DFT results

Crystal, Symmetry, Functional, Volume per atom [Å3/atom]
Ba7PbW8O32, I-4, B3LYP, 17
SnCu5La, P63/mmc, r²SCAN, 16
NiSeO3, Pnma, r2SCAN+U, 11
Fe4Mn4CaRa7O24, R3m, r²SCAN, 13
Ag2ZrSe3, C2/m, r²SCAN, 24
Sr16Ge15SiO48, Fm-3m, r2SCANh, 11
Fe2Re3Si3, P63/mcm, r²SCAN, 12
Sn8Mg8Sb15S, C2, HSEsol, 33